Calculated properties

Q: What does HSEsol+SOC give for Rh3Zn (#221)?
A: The calculated band gap is 0.00 eV.

Q: What does DFT (PBEsol) give for ScSi2TaO8 (I-4)?
A: The calculated band gap is 3.59 eV.

Task: estimate the HSE12s+SOC result for wolframite-type scandium tantalate.
Answer: calculated band gap 6.20 eV

Task: estimate the HSEsol+SOC result for titanium tritelluride (TiTe3) (#63).
Answer: calculated band gap 0.00 eV

Task: estimate the SCAN result for CaRuSi2 (P4/mmm).
Answer: calculated band gap 0.00 eV

Task: estimate the HSE06 hybrid DFT result for RhPd3 (#139) (on the lattice of RhCu3).
Answer: calculated band gap 0.00 eV

Task: estimate the mBEEF result for barium nickelate (BaNiO3) (#186) (+1.5% uniaxial strain along [11-20]).
Answer: calculated band gap 1.90 eV

Task: estimate the HSE06 hybrid DFT result for magnesium germanium phosphide (MgGeP2) (#115) (-0.5% uniaxial strain along [100]).
Answer: calculated band gap 1.04 eV
Experimentally, unstrained MgGeP2 (sphalerite, F-43m) has a band gap of 2.0 eV.

Q: What does HSE06 hybrid DFT give for RbSiH2 (C2)?
A: The calculated band gap is 2.86 eV.

Q: What does HSE06 hybrid DFT give for TaMnIrAl (#216) (+1.5% uniaxial strain along [111], other dimensions held)?
A: The calculated band gap is 0.93 eV.

Q: What does r2SCAN meta-GGA give for ScRhZn2 (#139) (on the lattice of ScRhCu2)?
A: The calculated band gap is 0.00 eV.

Q: What does HSE06 hybrid DFT give for Ag2La3In (#123)?
A: The calculated band gap is 0.00 eV.